DFT results

a-Ga-Zn-O (cation ratio Ga:Zn = 5:1), O atom (neighbours Ga at 1.82 Å (which has 4 O), Ga at 1.83 Å (4 O), Zn at 2.11 Å (5 O); 2.65 Å from the defect) at an O vacancy (charge +2; the missing O was bonded to 3 Ga; nearest metals Ga at 2.3 Å, Ga at 2.3 Å, Ga at 2.6 Å, Ga at 2.8 Å and Ga at 3.5 Å) by r2SCAN with half a core hole (remark: such values missed their lab check; a learned potential made the glass) => O K-edge absorption onset shift relative to the same atom without the defect -0.66 eV, centre-of-gravity shift of the O K-edge absorption spectrum with respect to the same atom in the defect-free cell 0.08 eV
amorphous InGaZnO4 (cooled at 270 K/ps), O atom (neighbours Ga at 1.82 Å (which has 4 O), Zn at 1.95 Å (4 O), In at 2.09 Å (3 O); 2.6 Å from the defect) at an O vacancy (charge 0; the missing O was bonded to 1 In and 3 Zn; nearest metals In at 1.4 Å, Zn at 1.7 Å, Zn at 2.1 Å, Zn at 2.4 Å and Ga at 3.7 Å) by LAK with a full core hole on r2SCAN geometries (remark: such values missed their lab check; a learned potential made the glass) => O K-edge absorption onset shift relative to the same atom without the defect 0.06 eV, centre-of-gravity shift of the O K-edge absorption spectrum with respect to the same atom in the defect-free cell 0.02 eV
a-In-Ga-O (cation ratio In:Ga = 1:2), O atom (neighbours Ga at 1.91 Å (which has 4 O), Ga at 1.92 Å (5 O), In at 2.18 Å (6 O); 3.41 Å from the defect) at an O vacancy (charge +2; the missing O was bonded to 4 In; nearest metals In at 2.0 Å, In at 2.2 Å, In at 2.5 Å, Ga at 3.2 Å and In at 3.5 Å) by r2SCAN with a full core hole (remark: such values missed their lab check; a learned potential made the glass; includes a lasting rearrangement of the glass) => O K-edge absorption onset shift relative to the same atom without the defect -0.23 eV, centre-of-gravity shift of the O K-edge absorption spectrum with respect to the same atom in the defect-free cell -0.24 eV
a-In-Ga-O (cation ratio In:Ga = 3:1), O atom (neighbours In at 2.10 Å (which has 5 O), In at 2.14 Å (5 O), In at 2.18 Å (5 O); 2.86 Å from the defect) at an O vacancy (charge +2; the missing O was bonded to 4 In; nearest metals In at 2.2 Å, In at 2.4 Å, In at 2.7 Å, In at 2.7 Å and In at 3.3 Å) by r2SCAN with half a core hole (remark: such values missed their lab check; a learned potential made the glass; includes a lasting rearrangement of the glass) => O K-edge absorption onset shift relative to the same atom without the defect -0.84 eV, centre-of-gravity shift of the O K-edge absorption spectrum with respect to the same atom in the defect-free cell 0.06 eV
a-Ga-Zn-O (cation ratio Ga:Zn = 1:5), O atom (neighbours Zn at 1.88 Å (which has 3 O), Ga at 1.94 Å (4 O), Zn at 2.13 Å (5 O), Zn at 2.15 Å (4 O); 2.12 Å from the defect) at an O vacancy (charge +2; the missing O was bonded to 4 Zn; nearest metals Zn at 1.9 Å, Zn at 2.0 Å, Zn at 2.3 Å, Zn at 2.4 Å and Ga at 2.9 Å) by r2SCAN with a full core hole (remark: such values missed their lab check; a learned potential made the glass) => O K-edge absorption onset shift relative to the same atom without the defect -0.20 eV, centre-of-gravity shift of the O K-edge absorption spectrum with respect to the same atom in the defect-free cell -0.24 eV
a-In–Ga–Zn–O with cation ratio In:Ga:Zn = 3:1:1, O atom (neighbours Ga at 1.94 Å (which has 4 O), Zn at 2.06 Å (4 O), In at 2.20 Å (5 O), In at 2.40 Å (5 O); 2.63 Å from the defect) at an O vacancy (charge +2; the missing O was bonded to 3 In; nearest metals In at 2.2 Å, In at 2.5 Å, In at 3.1 Å, Ga at 3.5 Å and In at 3.5 Å) by r2SCAN with a full core hole (remark: such values missed their lab check; a learned potential made the glass) => O K-edge absorption onset shift relative to the same atom without the defect -0.32 eV, centre-of-gravity shift of the O K-edge absorption spectrum with respect to the same atom in the defect-free cell -0.12 eV
a-Ga-Zn-O (cation ratio Ga:Zn = 1:2), O atom (neighbours Ga at 1.89 Å (which has 3 O), Ga at 1.89 Å (5 O), Zn at 1.96 Å (4 O); 3.18 Å from the defect) at an O vacancy (charge 0; the missing O was bonded to 2 Ga and 1 Zn; nearest metals Zn at 1.5 Å, Ga at 1.9 Å, Ga at 2.4 Å, Ga at 2.9 Å and Zn at 3.2 Å) by r2SCAN with a full core hole (remark: such values missed their lab check; a learned potential made the glass; includes a lasting rearrangement of the glass) => O K-edge absorption onset shift relative to the same atom without the defect -0.61 eV, centre-of-gravity shift of the O K-edge absorption spectrum with respect to the same atom in the defect-free cell 0.12 eV
amorphous In-Ga-Zn oxide (In:Ga:Zn = 10:1:1), O atom (neighbours In at 2.16 Å (which has 6 O), In at 2.16 Å (6 O), In at 2.18 Å (6 O), In at 2.19 Å (5 O); 3.65 Å from the defect) at an O vacancy (charge +2; the missing O was bonded to 2 In and 1 Ga; nearest metals Ga at 2.1 Å, In at 2.4 Å, In at 2.4 Å, Zn at 2.9 Å and In at 3.5 Å) by LAK with a full core hole on r2SCAN geometries (remark: such values missed their lab check; a learned potential made the glass) => O K-edge absorption onset shift relative to the same atom without the defect -0.18 eV, centre-of-gravity shift of the O K-edge absorption spectrum with respect to the same atom in the defect-free cell -0.03 eV
a-In-Zn-O (cation ratio In:Zn = 1:5), O atom (neighbours Zn at 1.97 Å (which has 4 O), Zn at 2.03 Å (5 O), In at 2.21 Å (6 O), In at 2.22 Å (6 O); 3.74 Å from the defect) at an O vacancy (charge +2; the missing O was bonded to 3 In; nearest metals In at 2.1 Å, In at 2.3 Å, In at 2.9 Å, Zn at 2.9 Å and Zn at 3.1 Å) by r2SCAN with a full core hole (remark: such values missed their lab check; a learned potential made the glass; includes a lasting rearrangement of the glass) => O K-edge absorption onset shift relative to the same atom without the defect -0.10 eV, centre-of-gravity shift of the O K-edge absorption spectrum with respect to the same atom in the defect-free cell 0.16 eV
a-In–Ga–Zn–O with cation ratio In:Ga:Zn = 2:3:1, O atom (neighbours Ga at 1.87 Å (which has 4 O), Ga at 1.93 Å (4 O), Ga at 1.94 Å (5 O); 2.69 Å from the defect) at an O vacancy (charge +2; the missing O was bonded to 1 In, 2 Ga and 1 Zn; nearest metals Zn at 2.2 Å, Ga at 2.3 Å, Ga at 2.3 Å, In at 2.5 Å and Ga at 3.3 Å) by r2SCAN with a full core hole (remark: such values missed their lab check; a learned potential made the glass; includes a lasting rearrangement of the glass) => O K-edge absorption onset shift relative to the same atom without the defect -0.62 eV, centre-of-gravity shift of the O K-edge absorption spectrum with respect to the same atom in the defect-free cell -0.25 eV
a-In–Ga–Zn–O with cation ratio In:Ga:Zn = 1:4:1, O atom (neighbours Zn at 1.88 Å (which has 4 O), Ga at 1.88 Å (4 O), Ga at 1.90 Å (5 O); 2.03 Å from the defect) at an O vacancy (charge +2; the missing O was bonded to 1 In, 2 Ga and 1 Zn; nearest metals Ga at 1.9 Å, Zn at 2.2 Å, In at 2.3 Å, Ga at 2.4 Å and Ga at 3.5 Å) by LAK with a full core hole on r2SCAN geometries (remark: such values missed their lab check; a learned potential made the glass; includes a lasting rearrangement of the glass) => O K-edge absorption onset shift relative to the same atom without the defect -0.33 eV, centre-of-gravity shift of the O K-edge absorption spectrum with respect to the same atom in the defect-free cell 0.07 eV
a-In-Zn-O (cation ratio In:Zn = 5:1), O atom (of a hydroxyl; neighbours In at 2.13 Å (which has 6 O), In at 2.29 Å (5 O), In at 2.36 Å (6 O); H at 0.968 Å; 0.97 Å from the defect) at interstitial H (charge +1; as a hydroxyl; nearest metals In at 2.5 Å, In at 2.6 Å, In at 2.7 Å, In at 2.8 Å and In at 3.2 Å) by r2SCAN with half a core hole (remark: such values missed their lab check; a learned potential made the glass) => O K-edge absorption onset shift relative to the same atom without the defect 1.87 eV, centre-of-gravity shift of the O K-edge absorption spectrum with respect to the same atom in the defect-free cell 1.42 eV